{"formula": "atomic Si adsorbed on Si-terminated Mo3Si(110) precovered with 17.7 F per nm²", "case": "A = 1.35 nm²", "xc": "rev-vdW-DF2", "remark": "the surface itself rearranges; the layer rearranges into a higher form than its reference, and a lower one may exist; an adsorbed state may be short-lived", "shortest adsorbate-surface Si-Si bond length [Å]": 2.36, "nearest-neighbour Si_ads–Mo_surf distance [Å]": 2.44}
{"formula": "SiHI2 adsorbed on Si-terminated C54-TiSi2(111) precovered with 3.9 (Cp) per nm²", "case": "1.82 nm² cell", "xc": "rev-vdW-DF2", "remark": "the layer rearranges into a higher form than its reference, and a lower one may exist; an adsorbed state may be short-lived; the layer has a lower arrangement that the search missed", "shortest adsorbate-surface Si-Si bond length [Å]": 2.41, "length of the longest I-Si bond within the adsorbed species [Å]": 2.51, "adsorbate Si–H bond length [Å]": 1.50}
{"formula": "SiH2Cl on N(CH3)2-covered, Si-terminated NbSi2(10-12) (N(CH3)2 coverage 3.9 nm⁻²)", "case": "A = 1.53 nm²", "xc": "rev-vdW-DF2", "shortest adsorbate-surface Si-Si bond length [Å]": 2.41, "nearest-neighbour Si_ads–Nb_surf distance [Å]": 2.60, "nearest-neighbour H_ads–Nb_surf distance [Å]": 1.85, "length of the longest Si-H bond within the adsorbed species [Å]": 1.73, "adsorbate Si–Cl bond length [Å]": 2.14}
{"formula": "SiH2I* on Si-terminated tetragonal MoSi2(112) with I* preadsorbed at 5.6 nm⁻²", "case": "A = 1.24 nm²", "xc": "rev-vdW-DF2", "remark": "the surface itself rearranges; the layer rearranges into a higher form than its reference, and a lower one may exist; an adsorbed state may be short-lived; the search may have missed a lower arrangement of the layer", "shortest adsorbate-surface Si-Si bond length [Å]": 2.40, "adsorbate Si–H bond length [Å]": 1.49, "adsorbate Si–I bond length [Å]": 2.48}